Ta2NbC3 (C2/m) by optB88-vdW -> near-Fermi-level density of states (DOS, window half-width ≈ 0.4 eV) 0.330 states/eV per atom
ZrTa2C3 (P-3m1) by DFT (LDA) -> near-Fermi-level density of states (DOS, window half-width ≈ 0.4 eV) 0.295 states/eV per atom
hexagonal copper(II) sulphide by vdW-DF2 -> near-Fermi-level density of states (DOS, window half-width ≈ 0.4 eV) 0.303 states/eV per atom
HfTi3N4 (No. 65), oxygen replacing nitrogen (O_{N}) (next to 1 Hf and 5 Ti), with 6.25% oxygen by DFT (r2SCAN) -> near-Fermi-level density of states (DOS, window half-width ≈ 0.4 eV) 0.402 states/eV per atom
Zn3Sb2P4 (No. 215) by DFT (r2SCAN) -> near-Fermi-level density of states (DOS, window half-width ≈ 0.4 eV) 0.211 states/eV per atom, Voigt–Reuss–Hill shear modulus 5.11 GPa, polycrystalline Young's modulus (Hill) 14.90 GPa, second-order elastic constant C11 80.00 GPa, second-order elastic constant C12 49.05 GPa, second-order elastic constant C44 1.88 GPa
NbMoCo4 (No. 216), tantalum replacing niobium (Ta_{Nb}), 1-in-4 replacement by DFT (r2SCAN) -> near-Fermi-level density of states (DOS, window half-width ≈ 0.4 eV) 1.594 states/eV per atom
InAl5As6 (No. 164) by RPBE -> near-Fermi-level density of states (DOS, window half-width ≈ 0.4 eV) 0.248 states/eV per atom
Cu4Zn (I4/m) by DFT-PBE -> near-Fermi-level density of states (DOS, window half-width ≈ 0.4 eV) 0.294 states/eV per atom
bcc elemental iron by DFT (r2SCAN) -> near-Fermi-level density of states (DOS, window half-width ≈ 0.4 eV) 0.741 states/eV per atom, spin polarization near EF -63.65 %, maximum spin magnetic moment on a single atom 2.717 μ_B [lab value: ordered moment 2.175 μB (α, for Fe, 300 K, spin moment)]
RuPdSi4 (No. 166), neutral palladium antisite on the ruthenium site (Pd_{Ru}), 24-atom host supercell by DFT-PBEsol -> near-Fermi-level density of states (DOS, window half-width ≈ 0.4 eV) 0.266 states/eV per atom
Hf3TiN4 (No. 139) by DFT-PBE -> near-Fermi-level density of states (DOS, window half-width ≈ 0.4 eV) 0.374 states/eV per atom
Si4Ge3C (P-43m), Al substituting for Si, 25% Al by DFT (LDA) -> near-Fermi-level density of states (DOS, window half-width ≈ 0.4 eV) 0.263 states/eV per atom
ruthenia (No. 136), bismuth replacing ruthenium (Bi_{Ru}), with 12.5% bismuth by AM05 -> near-Fermi-level density of states (DOS, window half-width ≈ 0.4 eV) 0.638 states/eV per atom
Zr3C2 (No. 167) by DFT (LDA) -> near-Fermi-level density of states (DOS, window half-width ≈ 0.4 eV) 0.615 states/eV per atom
LaHg2 (No. 191), neutral oxygen in an interstitial position (O_{i}), -1% biaxial strain in the (0001) plane, 36-atom supercell by DFT-PBEsol -> near-Fermi-level density of states (DOS, window half-width ≈ 0.4 eV) 0.665 states/eV per atom
LaRu2Si2 (I4/mmm), neutral Si vacancy, 25-atom cell by rSCAN -> near-Fermi-level density of states (DOS, window half-width ≈ 0.4 eV) 0.582 states/eV per atom
V2W2MoC3N2 (No. 8) by DFT (r2SCAN) -> near-Fermi-level density of states (DOS, window half-width ≈ 0.4 eV) 0.175 states/eV per atom
YSc6N7 (No. 166) by DFT (r2SCAN) -> near-Fermi-level density of states (DOS, window half-width ≈ 0.4 eV) 0.017 states/eV per atom
TaCrAlC (No. 164) by MS2 (remark: doubtful: the average over energy may be far from the value at the Fermi level itself, and can even change the other way) -> near-Fermi-level density of states (DOS, window half-width ≈ 0.4 eV) 0.465 states/eV per atom
Ti3PtSi4 (No. 6), aluminum replacing silicon (Al_{Si}) (site 2 of 4), with 6.25% aluminum by DFT-PBEsol -> near-Fermi-level density of states (DOS, window half-width ≈ 0.4 eV) 0.593 states/eV per atom
LaB5C (No. 99), nitrogen replacing carbon (N_{C}), 1-in-4 replacement by DFT-PBE -> near-Fermi-level density of states (DOS, window half-width ≈ 0.4 eV) 0.273 states/eV per atom
Sr4Bi3 (No. 220), indium replacing bismuth (In_{Bi}), with 16.7% indium by DFT (r2SCAN) -> near-Fermi-level density of states (DOS, window half-width ≈ 0.4 eV) 0.489 states/eV per atom
Co2HfSi2 (No. 139), neutral hafnium vacancy defect (v_{Hf}), -1.5% biaxial epitaxial strain on (001) (ordered-phase indexing), 25-atom simulation cell by DFT-PBEsol -> near-Fermi-level density of states (DOS, window half-width ≈ 0.4 eV) 0.536 states/eV per atom
Pb3CdSn2Te6 (No. 65) by WC -> near-Fermi-level density of states (DOS, window half-width ≈ 0.4 eV) 0.115 states/eV per atom
C49 hafnium disilicide, zirconium replacing hafnium (Zr_{Hf}), with 10% zirconium by DFT-PBEsol -> near-Fermi-level density of states (DOS, window half-width ≈ 0.4 eV) 0.247 states/eV per atom
Mg3Cu3As4 (No. 215), neutral magnesium vacancy defect (v_{Mg}), 40-atom host supercell by DFT (LDA) -> near-Fermi-level density of states (DOS, window half-width ≈ 0.4 eV) 0.383 states/eV per atom
δ-TiH2 (Fm-3m) by DFT-PBEsol -> near-Fermi-level density of states (DOS, window half-width ≈ 0.4 eV) 0.458 states/eV per atom
WRu3O8 (No. 10), neutral carbon in an interstitial position (C_{i}), 24-atom host supercell by AM05 -> near-Fermi-level density of states (DOS, window half-width ≈ 0.4 eV) 0.487 states/eV per atom
Mo2WC3 (No. 155) by DFT-PBE -> near-Fermi-level density of states (DOS, window half-width ≈ 0.4 eV) 0.205 states/eV per atom, Drude plasma energy ħω_p averaged over directions 3.503 eV, in-plane Drude plasma frequency 3.864 eV, ωp ∥ c 2.636 eV, product of resistivity and electron mean free path, averaged over directions 21.76 10⁻¹⁶ Ω m², ρλ figure of merit for basal-plane transport 18.08 10⁻¹⁶ Ω m²
TiMoAg2Al4 (No. 123) by DFT-PBE -> near-Fermi-level density of states (DOS, window half-width ≈ 0.4 eV) 0.607 states/eV per atom, spin polarization near EF 16.27 %, maximum spin magnetic moment on a single atom 1.108 μ_B
MnFe3Ni4 (No. 139), chromium replacing iron (Cr_{Fe}) (next to 4 Fe and 8 Ni), with 16.7% chromium by DFT (r2SCAN) -> near-Fermi-level density of states (DOS, window half-width ≈ 0.4 eV) 0.864 states/eV per atom, spin polarization near EF -23.99 %, total spin magnetic moment of the cell 27.5 μ_B, maximum spin magnetic moment on a single atom 3.574 μ_B
ZrTiSi4 (No. 38), antimony replacing silicon (Sb_{Si}) (site 4 of 4), 1-in-20 replacement by DFT (r2SCAN) -> near-Fermi-level density of states (DOS, window half-width ≈ 0.4 eV) 0.293 states/eV per atom